Computed values

r2SCAN+rVV10 predicts that the reaction Ga-O + HF → Ga-F + H-O of one molecule with one Ga-O bond in amorphous phase of Ga₂O₃ (at one 1.84 Å bond picked for a low transition state, with the attacked Ga bonded to 4 O, and the leaving O to 3 Ga at angles of 94° and 118° to the bond) (remark: a learned potential made the glass; the attacked bond doesn't fully break) has a zero-point correction to the transition-state energy (relative to the free gas and the empty glass) of 0.00 eV.
r2SCAN+rVV10 gives the etch step HF(g) → F (on 1 Ru) + H (on 3 Ru) (HF breaking its H-F bond) on uncovered Ru(10-10) surface (0.92 nm² cell) (remark: its electronic state is in doubt; r2SCAN+rVV10's magnetism here may be an artefact) a zero-point correction to the transition-state energy (relative to the separated reactants) of -0.13 eV, a zero-point correction to the adsorption energy before reaction of 0.04 eV and a zero-point correction to the reaction energy (from the separated reactants to the product) of -0.06 eV.
r2SCAN+rVV10 gives the reaction Si-O + CH3OH → Si-OCH3 + H-O of one molecule with one Si-O bond in amorphous phase of Si₂N₂O (at one 1.63 Å bond picked for a low transition state and for a low product, with the attacked Si bonded to 3 O and 1 N, and the leaving O to 2 Si at an angle of 120° to the bond) (remark: a learned potential made the glass; the attacked bond doesn't fully break) a zero-point correction to the transition-state energy (relative to the free gas and the empty glass) of 0.02 eV and a zero-point correction to the reaction energy (from the free gas and the empty glass) of 0.11 eV.
r2SCAN+rVV10 predicts that the reaction Hf-O + HBr → Hf-Br + H-O of one molecule with one Hf-O bond in amorphous phase of Hf₂Si₂O₅N₂ (at one 2.02 Å bond picked for a low transition state, with the attacked Hf bonded to 3 O and 2 N, and the leaving O to 1 Si and 1 Hf at an angle of 104° to the bond) (remark: a learned potential made the glass; the attacked bond doesn't fully break) has a zero-point correction to the transition-state energy (relative to the free gas and the empty glass) of 0.02 eV and a zero-point correction to the reaction energy (from the free gas and the empty glass) of 0.14 eV.
r2SCAN+rVV10 predicts that the etch step (*Ge)2(*GeH)Ge(OH) + HBr(g) → (*Ge)2GeBr(OH) + *GeH2 (HBr breaking the Ge-Ge dimer bond) on dimerized Ge(100)-(2×1) with one OH at the same end of every dimer in the row and one H at the opposite end (at the Ge that starts bonded to O at 1.80, Ge at 2.44, Ge at 2.45 and Ge at 2.51 Å, whose 2.51 Å bond breaks, 1.28 nm² cell) has a zero-point correction to the transition-state energy (relative to the separated reactants) of -0.01 eV and a zero-point correction to the reaction energy (from the separated reactants to the product) of 0.06 eV.
r2SCAN+rVV10 predicts that the reaction Ti-O + H2 → Ti-H + H-O of one molecule with one Ti-O bond in amorphous phase of SrTiO₃ (at one 1.74 Å bond picked as typical, with the attacked Ti bonded to 5 O, and the leaving O to 1 Ti and 3 Sr at angles of 111°, 127° and 142° to the bond) (remark: a learned potential made the glass; other bonds change too; reducing the cations instead may be far more favourable; the attacked bond doesn't fully break) has a zero-point correction to the transition-state energy (relative to the free gas and the empty glass) of 0.09 eV and a zero-point correction to the reaction energy (from the free gas and the empty glass) of 0.21 eV.
r2SCAN+rVV10 predicts that the etch step (*O)3SiF + HCl(g) + NH3(g) → (*O)2SiClF + *OH + NH3(g) (HCl breaking the Si-O back bond, with NH3 as the proton's relay) on OH-terminated amorphous SiO₂ (4.1 OH nm⁻²) (at the Si that starts bonded to F at 1.58, O at 1.60, O at 1.61 and O at 1.63 Å, whose 1.63 Å bond breaks, 1.45 nm² cell) (remark: one patch of a glass that a learned potential made; one site of one small amorphous model; the reference surface relaxed to a lower form; the saddle covers only a later part of the step; the surface is metastable, as it has a lower form) has a zero-point correction to the transition-state energy (relative to the separated reactants) of 0.13 eV.
r2SCAN+rVV10 gives the ligand transfer O* + NbCl5 → O-NbCl4* + Cl*, which hands Cl to a top Al atom (originally bonded to 3 O) on bare a-Al₂O₃ (1.11 nm² cell) (remark: one patch of a glass that a learned potential made) a zero-point correction to the transition-state energy (relative to the separated reactants) of 0.02 eV and a zero-point correction to the reaction energy (from the separated reactants to the product) of 0.01 eV.